Within DFT-r2SCAN, Rb2BaSiO4 [P213] is found to have an energy of formation of -2.64 eV/atom. As measured, Fe2O3 (hematite, R-3c) has a formation enthalpy of -824.4 kJ/mol (298 K). Fe₂O₃ (iron(III) oxide) [Cmcm] was studied in DFT-r2SCAN, where its energy of formation equals -1.59 eV/atom. Experimentally, SrO (Fm-3m) has a formation enthalpy of -592 kJ/mol (298 K). SrO [P-3m1] was studied in revTPSS, where its energy of formation equals -2.75 eV/atom. Within DFT-r2SCAN, KCo₇AlAs₂₄ [R3] is found to have an energy of formation of -0.26 eV/atom. scheelite holmium orthoarsenate was studied in r2SCAN+rVV10, where its energy of formation equals -2.72 eV/atom. Ca₈In₂O₁₁ [Cmcm] was studied in r2SCANh, where its energy of formation equals -2.87 eV/atom. In the lab, InSe (rhombohedral, R3m) shows a formation enthalpy of -118 kJ/mol (298 K). Within DFT-r2SCAN, InSe (indium monoselenide) [Pnnm] is found to have an energy of formation of -0.65 eV/atom. Ca₂CuRuO₆ [P2₁/c] was studied in DFT-r2SCAN, where its energy of formation equals -1.90 eV/atom. Within DFT-r2SCAN, ordered Ta₀.₅Nb₀.₅ [Cmmm] is found to have an energy of formation of 0.00 eV/atom. Ti8AlB18 [P6/mmm] was studied in DFT-r2SCAN, where its energy of formation equals -0.99 eV/atom. SmSe2S [Cmcm] was studied in r2SCAN+rVV10, where its energy of formation equals -1.50 eV/atom. Within DFT-r2SCAN, IrSn₄ [P3₁21] (spin-restricted) is found to have an energy of formation of -0.17 eV/atom. PbTi₁₅O₃₂ [P4̄m2] was studied in DFT-r2SCAN, where its energy of formation equals -3.16 eV/atom. Ba₂CuRuO₆ [P6₃/mmc] was studied in DFT-r2SCAN, where its energy of formation equals -1.89 eV/atom. Within DFT-PBEsol, CoRh4Pd2 [R-3m] is found to have an energy of formation of 0.05 eV/atom. Within DFT-r2SCAN, HfAs₂O₇ (hafnium pyroarsenate) [Pa3̄] is found to have an energy of formation of -2.04 eV/atom.